First-principles data

cubic Al3Co20B6 in Fm-3m; DFT (r2SCAN); log moment slope with log volume: 2.08; hydrostatic bulk modulus: 220 GPa
hexagonal Al3CoZr3Si2 in P-62m; DFT (r2SCAN); interband ε2 (3 eV): 19; interband ε2 (5 eV): 12
cubic Pd4AgTe8 in F-43m; r2SCAN+rVV10; volume: 27.4 Å³/atom
tetragonal HfRa2Se4 in I4/mmm; r2SCAN+rVV10; mean Bader charge (Ra): 1.52 e; mean Bader charge (Hf): 2.11 e; mean Bader charge (Se): -1.29 e
orthorhombic Zr2Mg2Y3 in Cmmm; DFT (r2SCAN); resistivity times mean free path along worst axis: 30.7 ×10⁻¹⁶ Ω m²
monoclinic PtRh6V2 in C2/m; DFT (r2SCAN); nearest neighbours (V–Rh): 2.62 Å; nearest neighbours (Rh–Rh): 2.64 Å; nearest neighbours (Rh–Pt): 2.67 Å
orthorhombic Fe3O4 in Imma; r2SCAN+U; electron density of states mass: 1.6 m_e; effective density of conduction states at 300 K: 4.9e+19 per cm³; distance to the next conduction band of its spin: 0.17 eV; distance to the conduction bottom of the other spin: 0.77 eV; hole mass: 2.9 m_e; hole density of states mass: 2.6 m_e
RaNi2S4 in P21/m; DFT (r2SCAN); mean Bader charge (Ra): 1.53 e; mean Bader charge (Ni): 0.52 e; mean Bader charge (S): -0.64 e
monoclinic CuYS2 in P2/m; DFT (r2SCAN); energy of formation: -1.60 eV/atom
monoclinic GdK2RbF6 in C2/m; DFT (r2SCAN); electrons per atom (filled shells, Gd 4f): 7.1; band centre from the valence band top (filled shells, Gd 4f): -0.64 eV; electrons per atom (filled shells, F 2p): 5.7; band centre from the valence band top (filled shells, F 2p): -1.44 eV
monoclinic GeSb4S7 in P21/m; r2SCAN+rVV10 shifted to the HSE06 gap; refractive index at long wavelengths: 3.35; electronic permittivity: 11.2; refractive index at 589 nm: 4.05; birefringence at long wavelengths: 0.523; birefringence at 589 nm: 0.999; onset of direct absorption at 1 per μm: 1.82 eV
Ti3ReRh2 in P4/mmm; DFT (r2SCAN); mean Bader basin volume (Ti): 9.3 Å³; mean Bader basin volume (Re): 21.1 Å³; mean Bader basin volume (Rh): 20.0 Å³